Computed values

According to r²SCAN+rVV10 shifted to the HSE06 gap, C₉H₅AsS₂ [P2₁/c] has a computed absorption onset energy minus bandgap of 0.05 eV, a lowest photon energy with direct absorption coefficient α_dir ≥ 10 μm⁻¹ of 2.34 eV, a 589 nm absorption coefficient due to k-conserving transitions of 0.00 per μm and an ideal solar conversion efficiency of a 0.5 micron thick PV cell without phonon-assisted absorption of 15.7 %. At the r²SCAN shifted to the HSE06 gap level, PdYLaSe₃ [P2₁/m] shows a computed absorption onset energy minus bandgap of 0.40 eV, a lowest photon energy with direct absorption coefficient α_dir ≥ 10 μm⁻¹ of 2.35 eV, a 589 nm absorption coefficient due to k-conserving transitions of 7.2 per μm and an ideal solar conversion efficiency of a 0.5 micron thick PV cell without phonon-assisted absorption of 9.8 %. At the r²SCAN+rVV10 shifted to the HSE06 gap level, KAuBrCl2 [C2/m] shows a computed absorption onset energy minus bandgap of 0.03 eV, a lowest photon energy with direct absorption coefficient α_dir ≥ 10 μm⁻¹ of 1.73 eV, a 589 nm absorption coefficient due to k-conserving transitions of 24 per μm and an ideal solar conversion efficiency of a 0.5 micron thick PV cell without phonon-assisted absorption of 29.4 %. At the r²SCAN+rVV10 shifted to the HSE06 gap level, AgK₂Cl₄ [P4/mmm] shows a computed absorption onset energy minus bandgap of 0.04 eV, a lowest photon energy with direct absorption coefficient α_dir ≥ 10 μm⁻¹ of 1.69 eV, a 589 nm absorption coefficient due to k-conserving transitions of 0.00 per μm and an ideal solar conversion efficiency of a 0.5 micron thick PV cell without phonon-assisted absorption of 13.5 %.